First-principles data

| Compound | Space group | System | Functional | Calculated maximum gap around the Fermi energy [eV] | Calculated HOMO-LUMO gap [eV] |
|---|---|---|---|---|---|
| MgGa2SnAs4 | I-42m | - | HSE06 | 1.121 | 1.121 |
| PdTeO3 | P21/m | H substituting for O (3-fold site), 1 in 18 | r2SCAN+rVV10 | 0.554 | 0.554 |